Relaxed structures from a DFT study of a Si vacancy near the interface of Al2O3 on 4H-SiC(0001)

They can include metastable forms and reference structures, such as a clean host or a free molecule. Learned potentials proposed many of the starting structures, and made any amorphous part.

A periodic cell (Al50C75H4O81Si74, net moment 2 μB), relaxed in HSE06:
284
Lattice="11.0974 0 0 -0.4268 11.0892 0 0.2194 0.2714 24.2736" pbc="T T T"
C 8.173 0.795 0.108
C 10.321 3.08 0.229
C 7.308 3.744 0.215
C 4.274 4.435 0.181
C 6.476 6.652 0.227
C 0.428 8.206 0.214
C 5.576 9.62 0.171
C 0.049 0.087 0.29
C 5.164 1.518 0.3
C 3.421 7.513 0.282
C 8.67 8.909 0.253
C 2.58 10.476 0.275
C 2.209 2.333 0.374
C 1.283 5.233 0.373
C 9.453 5.977 0.433
Si 6.476 0.263 0.771
Si 8.601 2.517 0.789
Si 5.601 3.265 0.842
Si 4.731 6.187 0.773
Si 6.884 8.399 0.789
Si 0.454 1.836 0.888
Si 7.724 5.448 0.908
Si 1.695 7.014 0.875
Si 3.914 9.207 0.903
Si 0.865 9.897 0.891
Si 8.991 10.68 0.853
Si 3.487 1.068 0.984
Si 2.629 4.052 1.006
Si 9.905 7.7 0.995
Si 10.699 4.739 1.061
C 6.464 0.296 2.668
C 8.596 2.518 2.722
C 5.601 3.262 2.747
C 4.731 6.219 2.711
C 6.895 8.441 2.709
C 3.478 1.053 2.828
C 0.493 1.799 2.784
C 7.726 5.475 2.793
C 1.744 6.969 2.784
C 9.872 7.711 2.849
C 3.887 9.205 2.779
C 0.905 9.926 2.784
C 9.011 10.67 2.752
C 2.614 4.022 2.851
C 10.711 4.741 2.892
Si 6.886 2.003 3.34
Si 1.766 0.555 3.423
Si 9.868 1.302 3.393
Si 3.913 2.785 3.434
Si 8.984 4.231 3.431
Si 6.015 4.986 3.388
Si 3.041 5.758 3.419
Si 8.147 7.214 3.409
Si 5.178 7.943 3.358
Si 2.184 8.698 3.416
Si 10.283 9.449 3.423
Si 7.291 10.177 3.352
Si 4.369 10.913 3.393
Si 0.906 3.51 3.463
Si 0.051 6.482 3.466
C 1.817 0.551 5.314
C 9.886 1.306 5.293
C 6.838 1.815 5.274
C 3.906 2.776 5.314
C 0.911 3.51 5.336
C 8.971 4.227 5.316
C 6.026 4.951 5.286
C 3.039 5.74 5.31
C 0.044 6.483 5.341
C 8.128 7.258 5.302
C 5.169 7.929 5.268
C 2.205 8.721 5.311
C 10.249 9.469 5.313
C 7.143 10.317 5.278
C 4.551 10.96 5.303
C 6.467 0.309 5.546
Si 3.566 1.038 5.927
Si 0.507 1.778 5.936
Si 8.552 2.472 5.923
Si 5.626 3.198 5.916
Si 2.623 4.007 5.936
Si 10.705 4.734 5.943
Si 7.713 5.5 5.92
Si 4.752 6.205 5.925
Si 1.768 6.976 5.946
Si 9.846 7.73 5.931
Si 6.829 8.508 5.92
Si 3.952 9.209 5.925
Si 0.895 9.934 5.934
Si 8.928 10.708 5.919
C 3.587 1.015 7.809
C 0.51 1.769 7.816
C 8.575 2.531 7.808
C 5.641 3.255 7.8
C 2.629 3.991 7.818
C 10.716 4.738 7.821
C 7.738 5.508 7.799
C 4.75 6.211 7.813
C 1.753 6.948 7.826
C 9.85 7.731 7.806
C 6.847 8.454 7.81
C 3.88 9.162 7.819
C 0.886 9.921 7.815
C 8.888 10.701 7.804
Si 2.252 2.255 8.44
Si 10.293 2.997 8.425
Si 7.328 3.798 8.443
Si 4.342 4.474 8.432
Si 9.44 6 8.439
Si 0.467 8.184 8.447
Si 8.544 8.953 8.44
Si 2.619 10.412 8.45
Si 10.673 11.147 8.427
Si 7.975 0.861 8.469
Si 5.366 1.494 8.456
Si 1.333 5.216 8.452
Si 6.453 6.716 8.454
Si 3.462 7.436 8.451
Si 5.56 9.629 8.54
C 5.199 1.532 10.318
C 2.211 2.268 10.346
C 10.269 2.978 10.305
C 4.338 4.472 10.326
C 9.46 6.002 10.309
C 6.467 6.696 10.339
C 3.45 7.429 10.348
C 0.48 8.16 10.338
C 8.559 8.937 10.319
C 10.712 11.114 10.306
C 8.092 0.777 10.359
C 7.33 3.799 10.361
C 1.33 5.194 10.357
C 5.569 9.622 10.434
C 2.608 10.415 10.357
Si 0.476 1.756 10.884
Si 8.551 2.502 10.897
Si 5.637 3.258 10.919
Si 2.633 3.994 10.938
Si 10.688 4.719 10.931
Si 4.764 6.207 10.936
Si 0.897 9.88 10.941
Si 8.985 10.655 10.902
Si 6.396 0.271 11.027
Si 3.498 1.056 10.955
Si 7.793 5.538 11.031
Si 1.746 6.91 10.961
Si 9.854 7.724 10.953
Si 6.872 8.401 11.02
Si 3.855 9.143 10.978
H 0.507 1.712 12.359
H 4.732 6.178 12.427
O 10.578 4.653 12.512
O 9.07 10.74 12.537
O 6.161 0.32 12.65
O 3.636 1.157 12.633
O 8.433 2.451 12.56
O 5.624 3.193 12.592
O 2.789 4.016 12.619
O 1.831 6.868 12.624
O 9.752 7.899 12.606
O 6.921 8.259 12.614
O 3.704 9.239 12.63
O 0.873 9.686 12.585
O 8.017 5.695 12.661
Al 4.033 2.917 13.55
Al 4.218 10.827 13.492
Al 9.357 4.104 13.65
Al 8.136 7.417 13.561
Al 9.562 1.047 13.747
Al 2.02 8.494 13.659
Al 10.171 9.442 13.676
Al 6.908 2.371 13.762
Al 2.551 5.423 13.924
O 10.325 2.618 14.129
O 10.471 11.121 14.408
O 7.958 1.033 14.603
O 5.142 1.971 14.641
O 7.744 3.776 14.591
O 8.717 8.899 14.614
O 2.717 10.158 14.609
O 3.933 4.4 14.723
O 2.873 7.086 14.719
O 0.487 8.794 14.768
O 2.014 1.667 14.889
Al 1.079 11.043 14.881
O 1.266 4.547 14.95
O 9.772 5.22 15.046
Al 0.7 2.797 15.054
O 7.642 6.82 15.242
O 5.133 10.489 15.159
Al 7.966 5.139 15.723
Al 6.681 11.192 15.782
Al 0.144 5.486 15.973
Al 3.81 9.627 16.081
Al 4.74 1.374 16.243
Al 8.156 8.387 16.218
Al 4.438 4.391 16.411
Al 2.833 7.166 16.476
O 10.952 2.396 16.637
O 0.966 6.897 16.607
Al 0.372 8.625 16.593
O 0.574 10.676 16.628
O 6.224 4.379 16.759
O 4.52 8.015 16.827
O 2.301 8.886 16.849
O 6.398 1.388 16.896
O 7.367 10.019 16.891
O 3.46 11.131 17.041
O 4.045 2.773 17.132
O 9.708 8.464 17.154
O 8.892 5.074 17.317
O 3.247 5.537 17.258
Al 0.228 0.951 17.565
O 0.35 4.709 17.631
Al 6.846 2.954 17.695
O 7.29 7.454 17.712
Al 10.039 3.576 17.753
Al 1.907 10.441 17.867
O 8.527 2.638 18.091
Al 5.627 7.788 18.2
O 1.835 1.097 18.389
Al 1.881 5.167 18.412
Al 8.639 6.483 18.36
O 9.648 11.235 18.539
Al 3.273 2.107 18.572
O 0.58 9.071 18.632
Al 7.13 10.317 18.679
O 5.549 9.488 18.887
Al 9.899 9.07 18.977
O 10.631 2.626 19.237
O 2.374 3.553 19.2
O 2.701 9.988 19.35
Al 9.147 1.468 19.398
O 6.16 3.467 19.361
O 9.818 7.242 19.422
O 7.372 0.816 19.548
O 4.597 1.191 19.484
O 5.359 6.465 19.513
O 8.194 9.307 19.613
O 1.695 6.431 19.682
Al 4.308 10.472 19.672
O 8.131 5.518 19.766
Al 1.779 8.421 19.844
Al 6.474 5.122 19.946
Al 1.01 2.839 20.118
Al 5.913 2.058 20.456
O 3.369 8.12 20.623
Al 9.429 6.295 20.926
O 10.206 9.702 20.965
O 1.515 1.372 21.055
Al 4.427 6.888 21.059
O 9.618 1.161 21.198
O 0.684 4.18 21.201
Al 1.508 5.813 21.428
Al 8.517 9.191 21.412
O 4.506 10.321 21.436
Al 11.152 0.265 21.5
O 1.367 9.096 21.528
O 4.417 2.558 21.611
O 3.423 5.47 21.607
O 11.024 6.848 21.734
O 8.28 7.403 21.714
O 7.204 2.346 21.787
O 6.448 5.15 21.782
O 5.725 7.873 21.855
O 9.25 4.7 22.019
Al 3.025 9.328 22.049
O 7.264 10.361 21.966
Al 2.983 1.445 22.137
Al 8.258 0.946 22.371
Al 7.66 3.962 22.521
Al -0.01 8.531 22.534
Al 5.748 9.592 22.484
Al 3.939 4.067 22.625
Al 6.885 6.786 22.572
Al 10.844 4.222 22.744
O 2.759 10.964 23.049
O 3.529 8.057 23.145
O 9.356 9.144 23.131
O 0.383 0.345 23.152
O 2.61 2.817 23.194
O 1.228 5.271 23.232
H 5.344 1.798 23.481
H 9.726 6.297 23.619

A periodic cell (Al50C75H4O81Si74, charge -1, net moment 3 μB), relaxed in HSE06:
284
Lattice="11.0974 0 0 -0.4268 11.0892 0 0.2194 0.2714 24.2736" pbc="T T T"
C 8.169 0.788 0.119
C 10.319 3.074 0.222
C 7.304 3.737 0.215
C 4.269 4.431 0.177
C 6.476 6.644 0.227
C 0.428 8.199 0.215
C 5.577 9.618 0.18
C 0.051 0.081 0.286
C 5.166 1.508 0.314
C 3.42 7.507 0.276
C 8.671 8.903 0.251
C 2.58 10.47 0.276
C 2.206 2.328 0.373
C 1.281 5.229 0.371
C 9.45 5.97 0.433
Si 6.477 0.256 0.812
Si 8.6 2.511 0.797
Si 5.595 3.261 0.849
Si 4.729 6.183 0.777
Si 6.884 8.39 0.797
Si 0.452 1.831 0.89
Si 7.721 5.438 0.914
Si 1.696 7.007 0.879
Si 3.914 9.2 0.91
Si 0.867 9.892 0.896
Si 8.995 10.673 0.857
Si 3.484 1.065 0.99
Si 2.626 4.047 1.009
Si 9.903 7.692 1
Si 10.697 4.732 1.062
C 6.467 0.289 2.725
C 8.597 2.512 2.714
C 5.589 3.263 2.74
C 4.727 6.217 2.709
C 6.897 8.427 2.704
C 9.021 10.663 2.744
C 3.469 1.054 2.825
C 0.486 1.796 2.78
C 7.723 5.461 2.795
C 1.743 6.963 2.78
C 9.872 7.701 2.85
C 3.888 9.199 2.775
C 0.911 9.919 2.782
C 2.608 4.02 2.851
C 10.709 4.735 2.889
Si 1.757 0.553 3.427
Si 9.86 1.294 3.394
Si 6.884 2.019 3.368
Si 3.907 2.781 3.438
Si 8.986 4.22 3.44
Si 6.007 4.984 3.395
Si 3.039 5.754 3.421
Si 8.147 7.198 3.416
Si 5.179 7.944 3.362
Si 2.188 8.689 3.422
Si 10.292 9.439 3.426
Si 7.311 10.154 3.381
Si 4.351 10.908 3.436
Si 0.902 3.504 3.465
Si 0.052 6.474 3.468
C 6.91 2.184 5.208
C 7.423 10.039 5.217
C 1.748 0.559 5.312
C 9.866 1.296 5.292
C 3.888 2.779 5.318
C 0.904 3.506 5.338
C 9.011 4.237 5.324
C 6.003 4.998 5.292
C 3.035 5.738 5.312
C 0.051 6.467 5.34
C 8.15 7.19 5.306
C 5.169 7.94 5.27
C 2.187 8.673 5.312
C 10.308 9.436 5.311
C 4.193 10.868 5.263
Si 3.479 1.047 5.931
Si 0.47 1.779 5.936
Si 8.568 2.502 5.928
Si 5.6 3.255 5.921
Si 2.613 4.008 5.937
Si 10.713 4.739 5.944
Si 7.72 5.469 5.922
Si 4.743 6.23 5.924
Si 1.757 6.961 5.946
Si 9.856 7.709 5.925
Si 6.863 8.441 5.922
Si 3.91 9.184 5.929
Si 0.916 9.915 5.931
Si 8.999 10.666 5.92
C 3.455 1.048 7.814
C 0.475 1.777 7.821
C 8.57 2.515 7.816
C 5.605 3.269 7.808
C 2.611 4.003 7.825
C 10.714 4.735 7.828
C 7.731 5.481 7.807
C 4.743 6.224 7.817
C 1.754 6.948 7.831
C 9.86 7.707 7.806
C 6.866 8.429 7.811
C 3.884 9.168 7.825
C 0.91 9.905 7.818
C 9.007 10.658 7.805
C 6.435 0.288 7.959
Si 8.134 0.785 8.422
Si 5.172 1.537 8.41
Si 2.188 2.276 8.445
Si 10.276 3.001 8.432
Si 7.308 3.77 8.449
Si 4.325 4.495 8.436
Si 9.434 5.986 8.439
Si 0.47 8.179 8.447
Si 8.569 8.934 8.433
Si 2.613 10.415 8.449
Si 10.72 11.131 8.429
Si 1.325 5.224 8.458
Si 6.457 6.706 8.453
Si 3.46 7.45 8.454
Si 5.591 9.657 8.454
C 8.122 0.783 10.341
C 5.164 1.561 10.301
C 10.267 2.988 10.313
C 4.325 4.49 10.333
C 9.454 6.002 10.314
C 6.463 6.699 10.342
C 0.48 8.165 10.344
C 8.567 8.938 10.316
C 10.725 11.117 10.314
C 2.191 2.283 10.359
C 7.321 3.796 10.37
C 1.324 5.206 10.366
C 3.449 7.441 10.354
C 5.578 9.64 10.38
C 2.608 10.427 10.36
Si 0.467 1.762 10.893
Si 8.552 2.501 10.891
Si 5.619 3.267 10.913
Si 2.623 4.005 10.941
Si 10.684 4.725 10.936
Si 4.759 6.219 10.94
Si 0.903 9.885 10.945
Si 8.994 10.657 10.9
Si 6.395 0.294 10.963
Si 3.485 1.072 10.956
Si 7.785 5.539 11.03
Si 1.748 6.921 10.963
Si 9.852 7.725 10.952
Si 6.869 8.417 10.998
Si 3.871 9.163 10.957
H 0.486 1.714 12.37
H 4.725 6.191 12.432
O 10.576 4.657 12.52
O 9.078 10.732 12.538
O 6.167 0.349 12.603
O 3.628 1.167 12.64
O 8.438 2.449 12.561
O 5.619 3.202 12.591
O 2.785 4.024 12.626
O 1.832 6.876 12.63
O 9.747 7.899 12.61
O 6.915 8.275 12.598
O 3.731 9.255 12.615
O 0.88 9.69 12.594
O 8.008 5.7 12.664
Al 4.035 2.92 13.541
Al 8.122 7.423 13.548
Al 4.237 10.839 13.465
Al 9.352 4.098 13.647
Al 9.558 1.048 13.739
Al 6.905 2.363 13.741
Al 2.02 8.499 13.656
Al 10.159 9.444 13.672
Al 2.551 5.424 13.921
O 10.319 2.616 14.139
O 10.46 11.121 14.416
O 7.953 1.028 14.596
O 5.139 1.965 14.636
O 7.738 3.771 14.588
O 8.705 8.901 14.614
O 2.716 10.145 14.601
O 3.932 4.398 14.727
O 2.875 7.085 14.722
O 0.481 8.799 14.771
O 2.004 1.652 14.901
Al 1.072 11.026 14.872
O 1.267 4.542 14.955
O 9.77 5.214 15.048
Al 0.698 2.791 15.056
O 5.137 10.484 15.141
O 7.638 6.819 15.237
Al 7.968 5.138 15.714
Al 6.678 11.19 15.776
Al 0.142 5.482 15.972
Al 3.81 9.623 16.063
Al 4.734 1.374 16.236
Al 8.151 8.385 16.215
Al 4.434 4.388 16.413
Al 2.831 7.165 16.477
O 10.95 2.396 16.642
O 0.963 6.895 16.604
Al 0.368 8.624 16.594
O 0.571 10.667 16.628
O 6.216 4.375 16.764
O 4.52 8.012 16.825
O 2.301 8.883 16.848
O 6.393 1.386 16.892
O 7.362 10.018 16.889
O 3.462 11.124 17.029
O 4.04 2.769 17.132
O 9.702 8.461 17.154
O 8.886 5.073 17.315
O 3.243 5.536 17.262
Al 0.227 0.945 17.56
O 0.345 4.71 17.634
Al 6.84 2.95 17.697
O 7.284 7.452 17.71
Al 10.034 3.574 17.755
Al 1.912 10.438 17.859
O 8.522 2.637 18.092
Al 5.622 7.786 18.203
O 1.835 1.093 18.38
Al 1.876 5.166 18.415
Al 8.633 6.482 18.358
O 9.646 11.236 18.537
Al 3.27 2.105 18.574
O 0.579 9.062 18.629
Al 7.127 10.314 18.678
O 5.545 9.486 18.886
Al 9.898 9.067 18.983
O 10.623 2.628 19.242
O 2.368 3.55 19.2
O 2.696 9.991 19.348
Al 9.142 1.465 19.4
O 6.153 3.464 19.364
O 9.814 7.237 19.421
O 7.371 0.811 19.542
O 4.595 1.187 19.482
O 5.355 6.465 19.517
O 8.189 9.302 19.61
O 1.692 6.43 19.683
Al 4.306 10.466 19.677
O 8.125 5.516 19.762
Al 1.777 8.421 19.845
Al 6.469 5.122 19.949
Al 1.004 2.84 20.122
Al 5.903 2.059 20.464
O 3.372 8.124 20.615
Al 9.425 6.291 20.927
O 10.203 9.705 20.949
O 1.51 1.37 21.049
Al 4.423 6.891 21.072
O 9.61 1.159 21.202
O 0.678 4.182 21.199
Al 1.504 5.812 21.433
Al 8.517 9.189 21.413
O 4.508 10.318 21.439
Al 11.145 0.263 21.5
O 1.364 9.087 21.528
O 4.41 2.554 21.611
O 3.42 5.467 21.603
O 11.02 6.845 21.732
O 8.275 7.401 21.71
O 7.199 2.342 21.786
O 6.446 5.148 21.781
O 5.727 7.875 21.858
O 9.245 4.698 22.013
O 7.264 10.359 21.965
Al 2.973 1.442 22.143
Al 3.023 9.327 22.053
Al 8.252 0.943 22.386
Al 7.655 3.959 22.527
Al -0.006 8.521 22.546
Al 5.75 9.594 22.496
Al 3.931 4.064 22.63
Al 6.884 6.784 22.578
Al 10.838 4.224 22.747
O 2.757 10.96 23.044
O 0.393 0.338 23.146
O 3.524 8.042 23.135
O 9.36 9.14 23.124
O 2.599 2.818 23.189
O 1.226 5.271 23.228
H 5.361 1.771 23.495
H 9.719 6.29 23.619

A periodic cell (Al50C75H4O81Si74, charge -1, net moment 1 μB), relaxed in HSE06:
284
Lattice="11.0974 0 0 -0.4268 11.0892 0 0.2194 0.2714 24.2736" pbc="T T T"
C 8.172 0.79 0.119
C 10.325 3.077 0.219
C 7.308 3.74 0.211
C 4.272 4.435 0.174
C 6.478 6.647 0.226
C 0.431 8.201 0.215
C 5.58 9.622 0.183
C 0.054 0.083 0.286
C 5.169 1.511 0.315
C 3.424 7.511 0.278
C 8.674 8.905 0.251
C 2.584 10.473 0.278
C 2.21 2.33 0.374
C 1.285 5.231 0.37
C 9.454 5.973 0.432
Si 6.48 0.26 0.815
Si 8.606 2.515 0.79
Si 5.597 3.266 0.843
Si 4.731 6.186 0.776
Si 6.887 8.393 0.798
Si 0.456 1.833 0.889
Si 7.724 5.441 0.912
Si 1.699 7.01 0.879
Si 3.917 9.204 0.914
Si 0.871 9.894 0.897
Si 8.998 10.675 0.857
Si 3.488 1.066 0.994
Si 2.629 4.049 1.008
Si 9.906 7.695 0.999
Si 10.702 4.735 1.06
C 6.47 0.294 2.731
C 8.605 2.518 2.707
C 5.591 3.269 2.734
C 4.729 6.22 2.708
C 6.899 8.43 2.704
C 9.023 10.664 2.744
C 3.474 1.054 2.829
C 0.49 1.797 2.78
C 7.726 5.464 2.793
C 1.746 6.965 2.78
C 9.874 7.703 2.849
C 3.893 9.202 2.778
C 0.914 9.92 2.783
C 2.612 4.021 2.85
C 10.714 4.738 2.887
Si 6.891 2.03 3.344
Si 1.761 0.554 3.43
Si 9.864 1.295 3.392
Si 3.91 2.781 3.437
Si 8.991 4.226 3.436
Si 6.009 4.989 3.392
Si 3.041 5.755 3.421
Si 8.15 7.202 3.417
Si 5.181 7.946 3.364
Si 2.192 8.691 3.425
Si 10.295 9.441 3.427
Si 7.313 10.156 3.383
Si 0.906 3.505 3.464
Si 0.056 6.476 3.467
Si 4.355 10.907 3.455
C 6.931 2.241 5.185
C 7.423 10.039 5.219
C 1.751 0.558 5.314
C 9.868 1.296 5.291
C 3.892 2.775 5.318
C 0.906 3.505 5.337
C 9.015 4.243 5.32
C 6.006 5.002 5.289
C 3.036 5.736 5.312
C 0.052 6.468 5.34
C 8.151 7.191 5.306
C 5.169 7.94 5.271
C 2.187 8.67 5.314
C 10.308 9.436 5.311
C 4.216 10.869 5.277
Si 3.489 1.034 5.932
Si 0.475 1.777 5.936
Si 8.589 2.513 5.931
Si 5.591 3.27 5.925
Si 2.615 4.005 5.938
Si 10.719 4.741 5.944
Si 7.722 5.473 5.922
Si 4.742 6.234 5.925
Si 1.758 6.961 5.947
Si 9.857 7.709 5.926
Si 6.862 8.443 5.923
Si 3.912 9.194 5.928
Si 0.919 9.914 5.931
Si 9 10.665 5.923
C 3.454 1.045 7.816
C 0.475 1.775 7.821
C 8.569 2.512 7.814
C 5.605 3.265 7.808
C 2.612 4 7.825
C 10.715 4.733 7.827
C 7.731 5.479 7.806
C 4.743 6.221 7.817
C 1.754 6.945 7.832
C 9.86 7.705 7.806
C 6.865 8.427 7.812
C 3.882 9.165 7.827
C 0.91 9.903 7.819
C 9.008 10.656 7.806
C 6.431 0.281 7.948
Si 8.128 0.778 8.419
Si 5.172 1.527 8.409
Si 2.188 2.272 8.445
Si 10.277 2.998 8.433
Si 7.308 3.768 8.448
Si 4.325 4.492 8.437
Si 9.435 5.984 8.439
Si 0.471 8.177 8.447
Si 8.568 8.931 8.433
Si 10.72 11.128 8.43
Si 1.326 5.222 8.458
Si 6.457 6.705 8.453
Si 3.46 7.449 8.455
Si 5.589 9.657 8.453
Si 2.614 10.412 8.45
C 8.121 0.78 10.339
C 5.164 1.558 10.301
C 10.266 2.985 10.313
C 4.325 4.486 10.333
C 9.454 6 10.314
C 6.463 6.695 10.343
C 0.48 8.162 10.345
C 8.566 8.935 10.316
C 10.725 11.114 10.315
C 2.19 2.281 10.36
C 7.321 3.793 10.368
C 1.324 5.203 10.366
C 3.449 7.437 10.355
C 5.577 9.636 10.382
C 2.607 10.424 10.362
Si 0.467 1.76 10.894
Si 8.551 2.498 10.89
Si 5.619 3.263 10.912
Si 2.623 4.002 10.941
Si 10.684 4.722 10.936
Si 4.759 6.216 10.94
Si 0.903 9.883 10.945
Si 8.993 10.655 10.899
Si 6.394 0.29 10.962
Si 3.485 1.07 10.957
Si 7.785 5.536 11.03
Si 1.748 6.918 10.963
Si 9.852 7.723 10.952
Si 6.868 8.415 10.999
Si 3.871 9.159 10.958
H 0.484 1.712 12.37
H 4.725 6.186 12.432
O 10.578 4.655 12.52
O 9.078 10.731 12.538
O 6.166 0.345 12.602
O 3.628 1.166 12.641
O 8.438 2.447 12.56
O 5.62 3.2 12.591
O 2.785 4.022 12.626
O 1.832 6.873 12.63
O 9.748 7.897 12.61
O 6.916 8.27 12.599
O 3.728 9.252 12.617
O 0.879 9.687 12.594
O 8.011 5.695 12.664
Al 4.036 2.919 13.542
Al 8.125 7.421 13.548
Al 4.237 10.836 13.464
Al 9.352 4.1 13.646
Al 9.559 1.048 13.737
Al 6.906 2.363 13.742
Al 2.021 8.498 13.655
Al 10.162 9.443 13.672
Al 2.551 5.424 13.921
O 10.319 2.617 14.139
O 10.462 11.121 14.415
O 7.954 1.028 14.596
O 5.141 1.967 14.636
O 7.739 3.771 14.589
O 8.707 8.901 14.613
O 2.717 10.147 14.601
O 3.933 4.398 14.726
O 2.876 7.086 14.722
O 0.482 8.796 14.771
O 2.005 1.654 14.901
Al 1.074 11.029 14.871
O 1.268 4.543 14.955
O 9.771 5.215 15.048
Al 0.698 2.792 15.056
O 5.138 10.485 15.141
O 7.639 6.819 15.237
Al 7.969 5.138 15.715
Al 6.68 11.19 15.775
Al 0.143 5.483 15.972
Al 3.811 9.624 16.063
Al 4.736 1.375 16.236
Al 8.153 8.385 16.214
Al 4.436 4.388 16.412
Al 2.833 7.165 16.476
O 10.952 2.397 16.643
O 0.965 6.895 16.606
Al 0.37 8.624 16.593
O 0.573 10.668 16.627
O 6.218 4.376 16.764
O 4.522 8.013 16.824
O 2.303 8.883 16.847
O 6.395 1.386 16.892
O 7.363 10.018 16.889
O 3.463 11.125 17.029
O 4.042 2.77 17.132
O 9.704 8.462 17.154
O 8.888 5.074 17.315
O 3.246 5.536 17.261
Al 0.229 0.945 17.559
O 0.346 4.71 17.634
Al 6.842 2.95 17.696
O 7.287 7.453 17.709
Al 10.036 3.575 17.755
Al 1.913 10.439 17.858
O 8.524 2.638 18.092
Al 5.624 7.787 18.201
O 1.836 1.093 18.381
Al 1.878 5.167 18.414
Al 8.636 6.483 18.358
O 9.649 11.238 18.537
Al 3.271 2.105 18.573
O 0.581 9.065 18.63
Al 7.129 10.315 18.678
O 5.547 9.487 18.886
Al 9.9 9.068 18.983
O 10.624 2.631 19.244
O 2.37 3.55 19.199
O 2.7 9.991 19.347
Al 9.145 1.467 19.4
O 6.156 3.466 19.363
O 9.816 7.238 19.42
O 7.373 0.813 19.543
O 4.597 1.188 19.482
O 5.357 6.467 19.516
O 8.191 9.304 19.61
O 1.695 6.432 19.682
Al 4.308 10.468 19.677
O 8.128 5.517 19.761
Al 1.78 8.423 19.845
Al 6.471 5.123 19.947
Al 1.006 2.841 20.121
Al 5.905 2.061 20.463
O 3.373 8.125 20.618
Al 9.428 6.293 20.926
O 1.513 1.372 21.05
O 10.205 9.706 20.95
Al 4.427 6.893 21.07
O 9.612 1.16 21.202
O 0.682 4.184 21.198
Al 1.508 5.815 21.431
Al 8.519 9.191 21.413
O 4.51 10.32 21.439
Al 11.148 0.265 21.5
O 1.367 9.091 21.528
O 4.412 2.556 21.61
O 3.423 5.469 21.601
O 11.023 6.848 21.731
O 8.278 7.402 21.709
O 7.202 2.343 21.786
O 6.449 5.15 21.78
O 5.729 7.877 21.858
O 9.249 4.7 22.012
O 7.266 10.36 21.966
Al 2.976 1.443 22.143
Al 3.025 9.329 22.055
Al 8.254 0.944 22.385
Al 7.659 3.961 22.524
Al -0.004 8.525 22.545
Al 5.751 9.596 22.498
Al 3.933 4.067 22.628
Al 6.886 6.786 22.577
Al 10.843 4.226 22.745
O 2.761 10.962 23.047
O 0.395 0.338 23.146
O 3.529 8.047 23.137
O 9.362 9.141 23.124
O 2.604 2.819 23.19
O 1.231 5.274 23.227
H 5.363 1.769 23.496
H 9.722 6.293 23.617
